Simulation summary

VAgGa (space group P4/nmm), Ta-for-vanadium substitution, 1 in every 8 substituted
functional: DFT-PBEsol
density of states within about 0.4 eV of the Fermi level: 0.483 states/eV per atom

ScTi2PtN(100) slab (space group I4/mcm), d_slab = 11.4 Å
functional: PET-OMAD-S (machine-learned potential)
surface energy: 1.93 J/m2